francium iron tin oxide (FrFeSn2O6) [#10] by r2SCAN+U => density 5.41 g/cm³, ΔE vs. competing phases 39 meV atom⁻¹
marcasite-type FeSe2 by r²SCAN => density 7.19 g/cm³, E_coh per atom 3.54 eV/atom; vs measured: density 7.134 g/cm³ (300 K)